DFT results

Task: estimate the r²SCAN result for interstitial Mn in amorphous Si2N2O (charge +2, mean over cells' lowest sites) (remark: this method missed its lab check; a learned potential made the glass; the guest binds to a flaw of the glass in some cells).
Answer: distance from Mn to its nearest neighbor 1.97 Å